Simulation summary

When the reaction [C8H17O3P]H* + Ru(EtCp)2 → [C8H17O3P]Ru(EtCp)* + EtCpH (Ru(EtCp)2 = bis(ethylcyclopentadienyl)ruthenium) at a full inhibitor layer of octylphosphonic acid (bound by OctPO3H2 + NH2* → PC8H18O3* + NH3; 4.3 per nm²), less one molecule per cell, on a-Si₃N₄ with 4.3 NH₂/nm² and 4.3 NH/nm² (surface cell area 1.16 nm²) is calculated with HSE06-D3(BJ)//r2SCAN+rVV10 (remark: not checked against measurements; its edge-sharing tetrahedra may be unusually reactive; one patch of a glass that a learned potential made; the reference layer relaxed to a lower form; the slab has a lower form), the adsorbed-product state energy with respect to the isolated reactants is 1.35 eV.